Calculated properties

* CrMoO6 [P4mm, No. 99]: PBE (remark: doubtful: it relaxed to a cell whose proportions differ from the given one's by over 8%) formation energy -1.62 eV per atom